Simulation summary

- InGeSiAs (space group Cc): DD-r2SCANH with spin-orbit coupling DD-r²SCANH E_g(min. direct) − E_g(fundamental) 0.00 eV
- ordered Mg₀.₂₅Zn₀.₇₅ (space group P6₃/mmc): r2SCAN+rVV10 mean atomic volume 15 Å³/atom
- ZnV₂O₆ (space group P4₂/mnm): r2SCAN+rVV10 magnetic moment 0.0 μ_B/atom
- AlSi₂S (space group R3̄m), neutral vacancy on the sulfur sublattice: HSE06 vacancy-induced change in total magnetic moment 0.00 Bohr magnetons
- CsCu₂Al₃O₆ (space group P2₁/m): r²SCAN magnetic moment 0.0 μ_B/atom
- PdW₄Mo₃S₁₄ (space group R3): r2SCAN+rVV10 modulus of rigidity (G) 34 GPa, E-modulus 88 GPa
- Hf₂SiAs₃ (space group P4̄m2), (001) slab, slab: large: BEEF-vdW, on RPBE's structures BEEF-vdW hydrogen adsorption energy E_ads -0.30 eV
- Ti₅Ru₈Sn₃ (space group Pm3̄m), (100) slab: r2SCAN+rVV10 work function 4.0 eV